DFT results

formula & symmetry & case & functional & lowest Cd–Mn antisite pair formation energy [eV] \\
\hline
tetragonal Cd$_{4}$MnFe$_{4}$Al$_{6}$S$_{20}$ & I$\bar{4}$2m & elements: Cd and Mn & DFT-r2SCAN & 0.06 \\